DFT results

## As2Te2Se (space group C2/m, No. 12)
r²SCAN+D4 results
bulk modulus: 23 GPa

## La3CuSiS7 (space group P63, No. 173)
HSE06 results
calculated band gap: 2.7 eV

## Sn4SCl6 (space group Cm)
r²SCAN+rVV10 results
density: 4.14 g/cm³
energy above competing phases: 32 meV/atom
cohesive energy: 3.32 eV/atom

## YAlC(150) surface (space group Cmcm, No. 63)
vdW-DF3-opt2 results
work function: 3.6 eV